Calculated properties

At the r²SCAN+rVV10 level, K2NpI6 (R-3) shows a hole effective mass in the ab plane of 9.6 m_0 and a m_h* (∥ c) of 9.4 m_0.
According to r²SCAN+rVV10, trigonal BaUNpS6 (No. 163) has a hole effective mass in the ab plane of 16 m_0.
At the r²SCAN+rVV10 level, monoclinic Sr(SH)Cl (No. 12) shows a hole effective mass along the b axis of 1.9 m_0 and a hole effective mass along the a axis of 9.4 m_0.
According to r2SCAN meta-GGA, trigonal SrTaAsO6 (No. 149) has a hole effective mass in the ab plane of 12 m_0 and a m_h* (∥ c) of 5.2 m_0.
According to r²SCAN+rVV10, orthorhombic Ba2YGaTe5 (No. 36) has a hole effective mass along the b axis of 0.34 m_0, a hole effective mass along the a axis of 1.3 m_0 and a m_h* (∥ c) of 1.4 m_0.
According to r²SCAN+U, orthorhombic SrCoO2Br (No. 63) has a m_h* (∥ c) of 3.1 m_0 and a hole effective mass along the a axis of 3.9 m_0.
According to r²SCAN+rVV10, tetragonal SrSe2 (No. 140) has a hole effective mass in the ab plane of 0.34 m_0 and a m_h* (∥ c) of 2.1 m_0.
At the r2SCAN meta-GGA level, Sr2BiAlO6 (I4/m) shows a hole effective mass in the ab plane of 3.0 m_0 and a m_h* (∥ c) of 1.0 m_0.
At the r²SCAN+rVV10 level, monoclinic K3NpBr6 (No. 14) shows a hole effective mass along the b axis of 34 m_0.
At the r²SCAN+rVV10 level, rhombohedral Na4LaNp3Se8 (No. 166) shows a hole effective mass in the ab plane of 0.96 m_0 and a m_h* (∥ c) of 26 m_0.
At the r²SCAN+rVV10 level, trigonal CsLiTcBr6 (No. 149) shows a hole effective mass in the ab plane of 24 m_0.
At the r²SCAN+rVV10 level, triclinic C24H28N4O14 (No. 1) shows a hole band mass in a direction inclined at 15° to [100] of 8.7 m_0 and an effective hole mass at 16 degrees from the direction perpendicular to the a–c plane of 12 m_0.
At the r2SCAN meta-GGA level, trigonal PuCoSbH (No. 156) shows a hole effective mass in the ab plane of 2.0 m_0 and a m_h* (∥ c) of 3.6 m_0.
At the r²SCAN+U level, rhombohedral Ni15O16 (No. 166) shows a hole effective mass in the ab plane of 1.3 m_0 and a m_h* (∥ c) of 1.9 m_0.
According to r²SCAN+U, monoclinic K2CePuO4 (No. 10) has a hole effective mass along the a axis of 8.2 m_0 and a hole effective mass along the b axis of 18 m_0.
At the r²SCAN+U level, Ag3MnF6 (P21/c) shows a hole effective mass along the b axis of 1.4 m_0, a hole band mass in a direction inclined at 4° to [100] of 1.9 m_0 and a m* of holes at 4° from the normal to (001) of 4.8 m_0.
According to r2SCAN meta-GGA, orthorhombic KSmF4 (No. 62) has a hole effective mass along the b axis of 14 m_0, a m_h* (∥ c) of 20 m_0 and a hole effective mass along the a axis of 22 m_0.
According to r²SCAN+rVV10, triclinic C32H36N2 (No. 2) has a hole band mass in a direction inclined at 4° to [100] of 2.2 m_0, an effective hole mass at 15 degrees from the direction perpendicular to the a–c plane of 28 m_0 and a m* of holes at 11° from the normal to (001) of 37 m_0.
At the r2SCAN meta-GGA level, monoclinic SrZn(SeO3)2 (No. 14) shows an effective mass of holes at an angle of 21° to [10−1] of 6.8 m_0, a hole effective mass along the b axis of 7.0 m_0 and an effective mass of holes at an angle of 22° to [101] of 9.8 m_0.
At the r2SCAN meta-GGA level, monoclinic Ca2MnN3 (No. 15) shows a hole effective mass along the a axis of 1.1 m_0, a m_h* (⊥ ab plane) of 5.6 m_0 and a hole effective mass along the b axis of 8.6 m_0.
According to r²SCAN+U, tetragonal MgMnUO6 (No. 102) has a hole effective mass in the ab plane of 4.1 m_0 and a m_h* (∥ c) of 1.3 m_0.
At the r²SCAN+rVV10 level, Rb2NpPuSe4 (P2/m) shows a hole effective mass along the b axis of 0.35 m_0, a hole band mass in a direction inclined at 7° to [100] of 3.1 m_0 and a m* of holes at 7° from the normal to (001) of 18 m_0.
At the r2SCAN meta-GGA level, orthorhombic K2Hg(BrO3)2(NO3)2 (No. 58) shows a m_h* (∥ c) of 6.5 m_0.
According to r²SCAN+U+rVV10, orthorhombic CrI2 has a hole effective mass along the b axis of 1.2 m_0, a m_h* (∥ c) of 4.6 m_0 and a hole effective mass along the a axis of 5.7 m_0.